DFT results

compound; symmetry; functional; result
CaLaIrGe2; C2/m; r²SCAN; Fermi-level density of states g(EF) in the presence of SOC 0.57 per eV per atom
ZnGaSb2; I-42d; r2SCAN+rVV10; Fermi-level density of states g(EF) in the presence of SOC 0.49 per eV per atom
intermetallic ScCoIr; No. 74; r²SCAN; "Fermi-level density of states g(EF) in the presence of SOC 0.62 per eV per atom; SOC-corrected cohesive energy 5.66 eV per atom"
hafnium niobium iron silicide (HfNbFeSi2); No. 12; r²SCAN; "Fermi-level density of states g(EF) in the presence of SOC 0.59 per eV per atom; SOC-corrected cohesive energy 5.91 eV per atom"
intermetallic Ca3Au8Bi; No. 160; r²SCAN; Fermi-level density of states g(EF) in the presence of SOC 0.38 per eV per atom
intermetallic Mg14ZnBi; No. 187; r²SCAN; Fermi-level density of states g(EF) in the presence of SOC 0.37 per eV per atom
intermetallic FeIr2; No. 164; r²SCAN; "Fermi-level density of states g(EF) in the presence of SOC 1.10 per eV per atom; SOC-corrected cohesive energy 5.85 eV per atom"
gold arsenide (AuAs4); No. 14; r²SCAN; Fermi-level density of states g(EF) in the presence of SOC 0.28 per eV per atom
PtBi3; P21/m; r2SCAN+rVV10; Fermi-level density of states g(EF) in the presence of SOC 0.38 per eV per atom
palladium plutonium sulfide (PdPuS2); No. 14; r²SCAN; Fermi-level density of states g(EF) in the presence of SOC 0.65 per eV per atom
calcium yttrium tantalum nitride (Ca3Y2TaN6); No. 12; r²SCAN; "Fermi-level density of states g(EF) in the presence of SOC 0.57 per eV per atom; SOC-corrected cohesive energy 5.69 eV per atom"
intermetallic MgHfAuZn; No. 216; r²SCAN; Fermi-level density of states g(EF) in the presence of SOC 0.35 per eV per atom
V4Ru4Pt5; I4/m; r²SCAN; "Fermi-level density of states g(EF) in the presence of SOC 0.78 per eV per atom; SOC-corrected cohesive energy 5.63 eV per atom"
platinum silver antimonide (PtAgSb); No. 216; r²SCAN; Fermi-level density of states g(EF) in the presence of SOC 0.47 per eV per atom
intermetallic Ta2Nb5Mo4; No. 12; r²SCAN; Fermi-level density of states g(EF) in the presence of SOC 0.79 per eV per atom
Zr5SiSb3; No. 193; r²SCAN; Fermi-level density of states g(EF) in the presence of SOC 0.43 per eV per atom
intermetallic Y2IrAg; No. 225; r²SCAN; Fermi-level density of states g(EF) in the presence of SOC 0.52 per eV per atom
intermetallic Ni3Pt7; No. 2; r²SCAN; "Fermi-level density of states g(EF) in the presence of SOC 1.01 per eV per atom; SOC-corrected cohesive energy 5.04 eV per atom"
intermetallic Th4Pd10In21; No. 12; r²SCAN; Fermi-level density of states g(EF) in the presence of SOC 0.29 per eV per atom
intermetallic CaCuAu4Al2; No. 166; r²SCAN; Fermi-level density of states g(EF) in the presence of SOC 0.35 per eV per atom
WNi2RhPt; P21/m; r²SCAN; "Fermi-level density of states g(EF) in the presence of SOC 0.72 per eV per atom; SOC-corrected cohesive energy 5.56 eV per atom"
Bi2NiOsO8; P-1; r2SCAN+U; Fermi-level density of states g(EF) in the presence of SOC 0.02 per eV per atom
La2Pt6SiSb; Pmmn; r²SCAN; Fermi-level density of states g(EF) in the presence of SOC 0.38 per eV per atom
manganese neptunium nitride (MnNp3N6); No. 36; r²SCAN; Fermi-level density of states g(EF) in the presence of SOC 0.38 per eV per atom
hafnium iron silicide (Hf3Fe2Si3); No. 63; r²SCAN; "Fermi-level density of states g(EF) in the presence of SOC 0.43 per eV per atom; SOC-corrected cohesive energy 5.86 eV per atom"
gold niobium sulfide (AuNbS2); No. 194; r²SCAN; Fermi-level density of states g(EF) in the presence of SOC 0.04 per eV per atom
NbW2Se4S2; No. 160; r2SCAN+rVV10; Fermi-level density of states g(EF) in the presence of SOC 0.30 per eV per atom
intermetallic Nb3W4Cr; No. 123; r²SCAN; "Fermi-level density of states g(EF) in the presence of SOC 0.46 per eV per atom; SOC-corrected cohesive energy 6.56 eV per atom"
CaScHfIr2; I-4m2; r²SCAN; "Fermi-level density of states g(EF) in the presence of SOC 0.49 per eV per atom; SOC-corrected cohesive energy 5.78 eV per atom"
HfZrN2; P4/mmm; r²SCAN; "Fermi-level density of states g(EF) in the presence of SOC 0.31 per eV per atom; SOC-corrected cohesive energy 7.20 eV per atom"
hafnium gallium arsenide (Hf6GaAs2); No. 189; r²SCAN; Fermi-level density of states g(EF) in the presence of SOC 0.24 per eV per atom
intermetallic Pd2AgAu; No. 160; r²SCAN; Fermi-level density of states g(EF) in the presence of SOC 0.68 per eV per atom